Simulation summary

At the HSE06 hybrid DFT level, the point defect Al_{Fe} in monoclinic FeIr4 (space group C2/m, monoclinic) (1 out of 6) (remark: doubtful: it includes the strain energy of another functional's geometry) shows a substitution energy of -1.25 eV.
At the r2SCAN meta-GGA level, an isolated sheet of Ge2PtSe2Te2 shows an electron affinity of 4.72 eV.
At the HSE06 hybrid DFT level, the point defect Co_{Os} (site 1 of 2) in orthorhombic OsSi2 (osmium disilicide) (space group Cmce, orthorhombic) (1 out of 16) shows a computed largest E_g near the Fermi energy of 0.554 eV, a computed E_gap (HOMO-LUMO) of 0.364 eV, a total spin moment m_s of the cell of 1 Bohr magnetons and a largest on-site spin moment of 1.003 Bohr magnetons. In the lab, undoped OsSi2 (β-FeSi2 type, orthorhombic, Cmce) shows a band gap of 1.4 eV (300 K, indirect).
At the r2SCAN meta-GGA level, a (0001)-oriented film of ScZr3In3 (roughly 12 angstroms thick, using the ordered phase's crystallographic axes, outermost indium atoms replaced by gallium) shows a WF of 3.82 eV.
According to DFT (PBEsol), monoclinic NbWMo2C2 (space group P2_1, monoclinic) has a mean atomic volume of 12.6 Å^3/atom.
According to DFT (PBEsol), Ca2AuGa (space group P4/mmm) has a compression modulus of 48 GPa.
At the r2SCAN+D4 level, a neutral B interstitial in Sb3Te2S (space group P-3m1) (48-atom cell) (remark: doubtful: the moment doesn't fit the electron count, so bands are partly filled on this k-mesh) shows a total spin moment m_s of the cell of 0.590 Bohr magnetons and a largest on-site spin moment of 0.054 Bohr magnetons.
At the r2SCAN+D3(BJ) level, an isolated sheet of monoclinic Hf3TiS4Se4 (space group Pm, monoclinic) (1 layer thick) shows a valence band maximum below the vacuum level of 6.02 eV.